Relaxed structures from a DFT study of these cases:
- the Ti-Ti pair (Ti on Rh's site) in Rh (Fm-3m); 108-site supercell
- Ti on Rh's site in Rh (Fm-3m); 108-site supercell

They can include metastable forms, forms that only their symmetry keeps from distorting, and reference structures, such as a clean host or a free molecule. Many lattices were held, and may come from another functional. Learned potentials proposed many of the starting structures, and made any amorphous part.

A supercell with Ti in place of Rh and Ti in place of Rh (106 Rh and 2 Ti atoms), relaxed in r2SCAN:
108
Lattice="0 -11.4155 0 -11.4155 0 0 0 0 -11.4155" pbc="T T T"
Rh -0.016 -11.399 -11.379
Rh -9.517 -9.512 -11.414
Rh -1.886 -9.529 -11.379
Rh -3.8 -7.615 -11.411
Rh 0.001 -7.614 -11.414
Rh -9.518 -1.898 -11.411
Rh -1.903 -1.899 -11.414
Rh -3.802 -0.001 -11.414
Rh -9.526 -11.409 -9.513
Rh -5.706 -11.411 -9.513
Rh -7.613 -9.517 -9.513
Rh -3.792 -9.519 -9.513
Ti -11.345 -9.443 -9.513
Rh -9.509 -7.607 -9.513
Rh -5.727 -7.594 -9.513
Rh -1.896 -7.623 -9.513
Rh -7.592 -5.69 -9.513
Rh -3.822 -5.689 -9.513
Rh -0.004 -5.71 -9.513
Rh -9.497 -3.824 -9.513
Rh -5.726 -3.823 -9.513
Rh -1.899 -3.803 -9.513
Rh -7.591 -1.919 -9.513
Rh -3.809 -1.906 -9.513
Rh -0.006 -1.89 -9.513
Ti -1.973 -0.07 -9.513
Rh -0.016 -11.399 -7.646
Rh -9.517 -9.512 -7.612
Rh -5.708 -9.512 -7.61
Rh -1.886 -9.529 -7.646
Rh -7.611 -7.61 -7.607
Rh -3.8 -7.615 -7.615
Rh 0.001 -7.614 -7.612
Rh -9.513 -5.709 -7.607
Rh -5.707 -5.708 -7.603
Rh -1.903 -5.708 -7.61
Rh -7.611 -3.805 -7.603
Rh -3.805 -3.804 -7.607
Rh 0 -3.805 -7.61
Rh -9.518 -1.898 -7.615
Rh -5.707 -1.903 -7.607
Rh -1.903 -1.899 -7.612
Rh -7.61 0 -7.61
Rh -3.802 -0.001 -7.612
Rh -9.5 -11.414 -5.697
Rh -1.899 -11.412 -5.722
Rh -7.592 -9.508 -5.687
Rh -3.819 -9.514 -5.697
Rh -0.003 -9.516 -5.722
Rh -9.514 -7.611 -5.708
Rh -5.704 -7.609 -5.712
Rh -1.901 -7.597 -5.697
Rh -11.411 -5.689 -5.687
Rh -7.612 -5.71 -5.708
Rh -3.807 -5.712 -5.712
Rh -9.511 -3.801 -5.712
Rh -5.706 -3.803 -5.708
Rh -1.907 -3.824 -5.687
Rh -7.614 -1.904 -5.712
Rh -3.804 -1.902 -5.708
Rh -0.001 -1.916 -5.697
Rh -5.726 -0.005 -5.687
Rh -0.003 -11.413 -3.805
Rh -9.517 -9.51 -3.805
Rh -5.703 -9.507 -3.805
Rh -1.9 -9.516 -3.805
Rh -11.412 -7.614 -3.805
Rh -7.61 -7.604 -3.805
Rh -3.807 -7.609 -3.805
Rh -9.506 -5.707 -3.805
Rh -5.708 -5.707 -3.805
Rh -1.908 -5.712 -3.805
Rh -11.41 -3.801 -3.805
Rh -7.61 -3.805 -3.805
Rh -3.812 -3.806 -3.805
Rh -9.511 -1.904 -3.805
Rh -5.708 -1.909 -3.805
Rh -1.906 -1.899 -3.805
Rh -7.615 -0.006 -3.805
Rh -3.801 -0.003 -3.805
Rh -9.5 -11.414 -1.913
Rh -1.899 -11.412 -1.888
Rh -7.592 -9.508 -1.923
Rh -3.819 -9.514 -1.913
Rh -0.003 -9.516 -1.888
Rh -9.514 -7.611 -1.903
Rh -5.704 -7.609 -1.899
Rh -1.901 -7.597 -1.913
Rh -11.411 -5.689 -1.923
Rh -7.612 -5.71 -1.902
Rh -3.807 -5.712 -1.899
Rh -9.511 -3.801 -1.899
Rh -5.706 -3.803 -1.902
Rh -1.907 -3.824 -1.923
Rh -7.614 -1.904 -1.899
Rh -3.804 -1.902 -1.903
Rh -0.001 -1.916 -1.913
Rh -5.726 -0.005 -1.923
Rh -5.708 -9.512 -0.001
Rh -7.611 -7.61 -0.004
Rh -9.513 -5.709 -0.004
Rh -5.707 -5.708 -0.007
Rh -1.903 -5.708 -0.001
Rh -7.611 -3.805 -0.007
Rh -3.805 -3.804 -0.004
Rh 0 -3.805 -0.001
Rh -5.707 -1.903 -0.004
Rh -7.61 0 -0.001

A supercell with Ti in place of Rh and Ti in place of Rh (106 Rh and 2 Ti atoms), relaxed in r2SCAN:
108
Lattice="0 -11.4155 0 -11.4155 0 0 0 0 -11.4155" pbc="T T T"
Rh -9.522 -9.515 -11.407
Rh -1.894 -9.515 -11.407
Rh 0 -7.616 -11.406
Rh 0 -3.799 -11.406
Rh -9.522 -1.901 -11.407
Rh -1.894 -1.901 -11.407
Rh 0 0 -11.409
Rh -7.599 -9.494 -9.513
Rh -3.816 -9.494 -9.513
Ti 0 -9.528 -9.513
Rh -9.522 -7.616 -9.513
Rh -5.708 -7.611 -9.513
Rh -1.893 -7.616 -9.513
Rh -7.576 -5.708 -9.513
Rh -3.839 -5.708 -9.513
Rh 0 -5.708 -9.513
Rh -9.522 -3.799 -9.513
Rh -5.708 -3.804 -9.513
Rh -1.893 -3.799 -9.513
Rh -7.599 -1.921 -9.513
Rh -3.816 -1.921 -9.513
Ti 0 -1.888 -9.513
Rh -9.519 0 -9.513
Rh -5.708 0 -9.513
Rh -1.897 0 -9.513
Rh -9.522 -9.515 -7.619
Rh -5.708 -9.514 -7.608
Rh -1.894 -9.515 -7.619
Rh -7.614 -7.61 -7.606
Rh -3.802 -7.61 -7.606
Rh 0 -7.616 -7.62
Rh -9.513 -5.708 -7.611
Rh -5.708 -5.708 -7.602
Rh -1.902 -5.708 -7.611
Rh -7.614 -3.805 -7.606
Rh -3.802 -3.805 -7.606
Rh 0 -3.799 -7.62
Rh -9.522 -1.901 -7.619
Rh -5.708 -1.902 -7.608
Rh -1.894 -1.901 -7.619
Rh -7.615 0 -7.61
Rh -3.801 0 -7.61
Rh 0 0 -7.616
Rh -7.595 -9.514 -5.692
Rh -3.821 -9.514 -5.692
Rh 0 -9.494 -5.697
Rh -9.509 -7.61 -5.711
Rh -5.708 -7.606 -5.707
Rh -1.907 -7.61 -5.711
Rh -7.614 -5.708 -5.712
Rh -3.801 -5.708 -5.712
Rh 0 -5.708 -5.674
Rh -9.509 -3.805 -5.711
Rh -5.708 -3.809 -5.707
Rh -1.907 -3.805 -5.711
Rh -7.595 -1.901 -5.692
Rh -3.821 -1.901 -5.692
Rh 0 -1.921 -5.697
Rh -9.513 0 -5.712
Rh -5.708 0 -5.71
Rh -1.902 0 -5.712
Rh -9.511 -9.514 -3.805
Rh -5.708 -9.512 -3.805
Rh -1.904 -9.514 -3.805
Rh -7.61 -7.606 -3.805
Rh -3.806 -7.606 -3.805
Rh 0 -7.611 -3.805
Rh -9.505 -5.708 -3.805
Rh -5.708 -5.708 -3.805
Rh -1.911 -5.708 -3.805
Rh -7.61 -3.809 -3.805
Rh -3.806 -3.809 -3.805
Rh 0 -3.804 -3.805
Rh -9.511 -1.902 -3.805
Rh -5.708 -1.904 -3.805
Rh -1.904 -1.902 -3.805
Rh -7.613 0 -3.805
Rh -3.803 0 -3.805
Rh 0 0 -3.805
Rh -7.595 -9.514 -1.918
Rh -3.821 -9.514 -1.918
Rh 0 -9.494 -1.914
Rh -9.509 -7.61 -1.899
Rh -5.708 -7.606 -1.903
Rh -1.907 -7.61 -1.899
Rh -7.614 -5.708 -1.899
Rh -3.801 -5.708 -1.899
Rh 0 -5.708 -1.937
Rh -9.509 -3.805 -1.899
Rh -5.708 -3.809 -1.903
Rh -1.907 -3.805 -1.899
Rh -7.595 -1.901 -1.918
Rh -3.821 -1.901 -1.918
Rh 0 -1.921 -1.914
Rh -9.513 0 -1.898
Rh -5.708 0 -1.9
Rh -1.902 0 -1.898
Rh -5.708 -9.514 -0.002
Rh -7.614 -7.61 -0.004
Rh -3.802 -7.61 -0.004
Rh -9.513 -5.708 0
Rh -5.708 -5.708 -0.008
Rh -1.902 -5.708 0
Rh -7.614 -3.805 -0.004
Rh -3.802 -3.805 -0.004
Rh -5.708 -1.902 -0.002
Rh -7.615 0 0
Rh -3.801 0 0

A supercell with Ti in place of Rh and Ti in place of Rh (106 Rh and 2 Ti atoms), relaxed in r2SCAN:
108
Lattice="0 -11.4155 0 -11.4155 0 0 0 0 -11.4155" pbc="T T T"
Rh -5.71 -9.513 -11.414
Rh -1.892 -9.514 -11.406
Rh -3.803 -7.611 -11.411
Rh 0.001 -7.621 -11.406
Rh -1.902 -5.71 -11.411
Rh 0 -3.803 -11.414
Rh -9.524 -11.404 -9.525
Rh -5.691 -11.414 -9.496
Rh -1.912 -11.408 -9.498
Rh -7.616 -9.514 -9.515
Rh -3.798 -9.509 -9.514
Ti -0.003 -9.51 -9.51
Rh -9.521 -7.601 -9.498
Rh -5.709 -7.614 -9.514
Rh -1.894 -7.619 -9.514
Rh -7.588 -5.69 -9.514
Rh -3.823 -5.69 -9.512
Rh -0.004 -5.715 -9.514
Rh -9.514 -3.822 -9.496
Rh -5.711 -3.802 -9.515
Rh -1.899 -3.803 -9.514
Rh -11.414 -1.897 -9.515
Rh -7.595 -1.918 -9.516
Rh -3.823 -1.925 -9.514
Rh 0.001 -11.408 -7.616
Rh -9.521 -9.513 -7.616
Rh -5.708 -9.509 -7.611
Rh -1.893 -9.508 -7.619
Rh -7.609 -7.611 -7.611
Rh -3.803 -7.608 -7.61
Rh -0.005 -7.62 -7.619
Rh -9.513 -5.71 -7.612
Rh -5.706 -5.709 -7.606
Rh -1.904 -5.71 -7.61
Rh -7.607 -3.805 -7.607
Rh -3.804 -3.807 -7.606
Rh -0.004 -3.805 -7.611
Rh -9.514 -1.898 -7.611
Rh -5.708 -1.906 -7.607
Rh -1.902 -1.904 -7.611
Rh -7.615 0.001 -7.611
Rh -3.802 0 -7.612
Rh -7.592 -9.514 -5.688
Rh -3.822 -9.509 -5.689
Rh 0 -9.513 -5.712
Rh -9.514 -7.592 -5.727
Rh -5.71 -7.609 -5.707
Rh -1.9 -7.613 -5.707
Rh -7.609 -5.71 -5.709
Rh -3.803 -5.71 -5.711
Rh -0.004 -5.691 -5.689
Rh -9.509 -3.822 -5.726
Rh -5.71 -3.803 -5.705
Rh -1.904 -3.803 -5.707
Rh -7.613 -1.9 -5.708
Rh -3.803 -1.904 -5.709
Rh 0.001 -1.92 -5.688
Rh -9.513 0 -5.704
Rh -5.691 -0.004 -5.726
Rh -1.92 0.001 -5.727
Rh -9.513 -9.521 -3.799
Rh -5.71 -9.513 -3.804
Rh -1.898 -9.514 -3.804
Rh -7.611 -7.609 -3.804
Rh -3.805 -7.607 -3.809
Rh 0.001 -7.615 -3.804
Rh -9.509 -5.708 -3.804
Rh -5.709 -5.706 -3.81
Rh -1.906 -5.708 -3.809
Rh -7.608 -3.803 -3.805
Rh -3.807 -3.804 -3.81
Rh 0 -3.802 -3.804
Rh -9.508 -1.893 -3.797
Rh -5.71 -1.904 -3.805
Rh -1.904 -1.902 -3.804
Rh -11.408 0.001 -3.799
Rh -7.62 -0.005 -3.797
Rh -3.805 -0.004 -3.804
Rh -1.897 -11.414 -1.9
Rh -11.404 -9.524 -1.89
Rh -7.601 -9.521 -1.918
Rh -3.822 -9.514 -1.92
Rh -9.514 -7.616 -1.9
Rh -5.69 -7.588 -1.902
Rh -1.918 -7.595 -1.899
Rh -11.414 -5.691 -1.92
Rh -7.614 -5.709 -1.901
Rh -3.802 -5.711 -1.9
Rh -9.509 -3.798 -1.902
Rh -5.69 -3.823 -1.904
Rh -1.925 -3.823 -1.902
Rh -11.408 -1.912 -1.918
Rh -7.619 -1.894 -1.902
Rh -3.803 -1.899 -1.901
Ti -9.51 -0.003 -1.905
Rh -5.715 -0.004 -1.902
Rh -9.509 -9.509 0
Rh -7.61 -7.61 0
Rh -9.513 -5.71 -0.001
Rh -5.708 -5.708 0
Rh -7.611 -3.803 -0.005
Rh -3.805 -3.805 0
Rh -9.514 -1.892 -0.009
Rh -5.71 -1.902 -0.005
Rh -1.903 -1.903 0
Rh -7.621 0.001 -0.009
Rh -3.803 0 -0.001
Rh -0.004 -0.004 0
